formula & space group & case & functional & remark & computed band-gap energy [eV] \\
\hline
HgPbSe$_{2}$ & R3m & on the lattice of PbHgTe2 & GW (G₀W₀@PBE) & doubtful: the gap is so narrow that the bands may be crossed or inverted & 0.14 \\